DFT results

[vdW-DF3-opt1] Cd2Mg2STe3 (P3m1): mean electron effective mass = 0.14 electron masses
[PET-OMat-S (machine-learned potential)] orthorhombic ZrAgGa (Amm2): volume = 19 Å³ per atom
[r2SCAN meta-GGA] In2AlP2Sb (P3m1), on the lattice of In2AlP2As: mean distance to the nearest neighbour = 2.447 Å, mean distance from the Sb site to its 4 nearest neighbours = 2.605 Å
[DFT-LDA] tetragonal MgHfAu₄Zn₂ (P4/mmm): volume = 16 Å³ per atom
[HSE06 hybrid DFT] orthorhombic VRuO₄ (Cmmm) (remark: doubtful: the cells may be in different spin or electronic states, so their differences needn't come from the stated change): formation energy = -1.6 eV per atom
[DFT (PBEsol)] trigonal HfTa₅C₆ (P3̄m1): formation energy = -0.8 eV per atom
[PET-OMat-S (machine-learned potential)] tetragonal Fe₂CuAl₃ (P4/mmm): volume = 12 Å³ per atom
[HSE06 hybrid DFT] CaPN (P21/m) (remark: without LO-TO splitting): highest zone-center phonon frequency = 990 cm⁻¹
[DFT-LDA] YAl2 (P6/mmm), +2% biaxial strain in the (0001) plane, other dimensions held: density of states within about 0.2 eV of the Fermi level = 0.413 states/eV per atom, mean Fermi velocity = 5.654 10⁵ m/s, mean in-plane stress, positive in tension = 4.077 GPa
[N12] rhombohedral Pb₅S₄Se (R3̄m): calculated smallest direct gap = 0.531 eV
[evGW@r2SCAN] monoclinic Cu₂CdGeTeSSe₂ (Cm): calculated band gap = 0.4 eV
[HSE06 hybrid DFT] monoclinic AgCuBi (C2/m): formation energy = 0.1 eV per atom
[HSE06 hybrid DFT] cubic In₂MnHgF₆ (Fm3̄m): calculated band gap = 1.7 eV
[r2SCAN meta-GGA] tetragonal HfTi₃Mo₂Pt₂ (I4mm): formation energy = -0.6 eV per atom
[HSE06 hybrid DFT] rhombohedral Ba₄MgSe₅ (R3̄m): formation energy = -2.0 eV per atom
[DFT-LDA] GeAlSbSe (P3m1): hole mass (harmonic mean over directions) = 0.189 m_e, shear modulus (Hill average) = 18.00 GPa, Young's modulus (Hill average) = 44.97 GPa, elastic constant C11 = 97.38 GPa, elastic constant C12 = 23.19 GPa
[HSE03] orthorhombic V₄Pd (Fmmm): calculated band gap = 0.0 eV
[DFT (PBEsol)] cubic FeVF₆ (Fm3̄m), on the lattice of FeNbF6 (remark: doubtful: the cells may be in different spin or electronic states, so their differences needn't come from the stated change): net magnetic moment = 0.7 μB per atom
[MACE-MPA-0 (machine-learned potential)] tetragonal LaCuAl₂Ga (I4mm), -1.5% biaxial strain in the (001) plane: lowest optical phonon at the zone centre (negative if imaginary) = 104.4 cm⁻¹
[HSE06 hybrid DFT] orthorhombic In₆PAs₄Sb (Pmm2): calculated band gap = 0.3 eV
[r2SCAN meta-GGA] orthorhombic Ca₂CuO₃ (Immm), +1.5% uniaxial strain along [001]: longest distance from O to its first shell of neighbours = 1.961 Å, mean transverse strain = -0.430 %
[DFT (PBEsol)] tetragonal Cu₄TiTe₄ (I4̄2m): shear modulus (Hill average) = 29.06 GPa, Young's modulus (Hill average) = 75.68 GPa, elastic constant C11 = 89.67 GPa, elastic constant C12 = 47.31 GPa, elastic constant C13 = 50.41 GPa
[r2SCAN meta-GGA] cubic Ba₂AlBiO₆ (Fm3̄m) (remark: doubtful: the gap is so narrow that the bands may be inverted): mean electron effective mass = 0.13 electron masses
[SevenNet-l3i5 (machine-learned potential)] trigonal MgAu₂AgAl₂ (P3̄m1): volume = 17 Å³ per atom